trirutile-type magnesium bismuthate, mobile electrons / r2SCAN + SOC (remark: The undoped crystal's own electrons and holes change the coefficient by 10 μV/K or more up to 10¹⁸ per cm³ at 300 K, up to 10¹⁹ at 600 K and up to 10¹⁹ at 900 K, and the second set's often at heavier doping and lower temperature too. Those values hang on the gap, and on giving electrons and holes the same relaxation time. r2SCAN usually makes a gap too narrow. HSE06 gives these bands a gap of 1.09 eV) / Seebeck coefficient (1e+18 cm⁻³ doping, 300 K) -235 μV/K / Seebeck coefficient (1e+19 cm⁻³ doping, 300 K) -111 μV/K / Seebeck coefficient (1e+20 cm⁻³ doping, 300 K) -31 μV/K